Calculated properties

| Formula | Symmetry | Theory | Refractive index n (λ → ∞) | Electronic part of the relative permittivity (ε_el) | Refractive index at 589 nm | Long-wavelength refractive-index anisotropy | Optical anisotropy Δn (589 nm) | Direct optical absorption onset E_onset at 1 μm⁻¹ [eV] |
|---|---|---|---|---|---|---|---|---|
| orthorhombic Ba4AsPO | Cmcm | r2SCAN+rVV10 shifted to the HSE06 gap | 2.72 | 7.38 | 3.12 | 0.078 | 0.137 | 1.29 |